crystal; symmetry; system; functional; remark; result
Sr4PbSe5; I4/m; (100) surface, 9.8 Å film; r2SCAN+rVV10; -; surface energy σ 0.6 J/m^2
AuCu; I41/amd, No. 141; -; HSEsol+SOC; -; "mean density of states in a window of roughly ±0.2 eV centred on EF 0.236 states/eV per atom; mean Fermi speed 12.99 10⁵ m/s"
HfV3C4; R-3m, No. 166; neutral Hf-on-vanadium antisite defect (Hf_{V}) (site 2 of 2), 32-atom supercell; r2SCAN+SOC; -; mean density of states in a window of roughly ±0.4 eV centred on EF 0.423 states/eV per atom
Pt6Cu5Sb; Immm, No. 71; (0 0 1) face, slab thickness = 17.8 Å; HSE06 hybrid DFT; -; WF 5.0 eV
Sc5As2Se2; Cmce; V substituting for Sc (next to 4 As and 2 Se), 1 in 20; r2SCAN meta-GGA; -; mean density of states in a window of roughly ±0.4 eV centred on EF 0.710 states/eV per atom
NbRhSb; F-43m, No. 216; -; PBEsol+DMFT; -; calculated band-gap energy 0.0 eV
MnRuCoSi; F-43m, No. 216; neutral Co monovacancy (V_{Co}), 32-atom supercell; mBEEF; doubtful; "mean density of states in a window of roughly ±0.4 eV centred on EF 0.504 states/eV per atom; spin polarization near EF 67.97 %; total magnetic moment per cell 29.65 μB; maximum local spin moment 3.394 μB"
Ti6PtGe2; P-62m, No. 189; (10-10) face, slab thickness = 12.4 Å; PET-OMat-S (machine-learned potential); -; surface energy σ 1.9 J/m^2
GdCuO2; R-3m, No. 166; -; DFT (PBEsol); -; volume 16 Å^3/atom
PbSiO3 (lead metasilicate); P2/c, No. 13; -; DFT-LDA; -; "calculated largest eigenvalue gap in the neighborhood of the Fermi level 2.994 eV; calculated energy gap between occupied and unoccupied states 2.994 eV"
ScCuIn; P63/mmc; (11-20) surface, 4.5 Å film; BEEF-vdW; doubtful: it includes the strain energy of another functional's geometry; surface energy σ 1.1 J/m^2
La4Rh; I41/amd; -; r2SCAN meta-GGA; -; "lattice constant a 8.879 Å; c-axis lattice parameter 8.794 Å"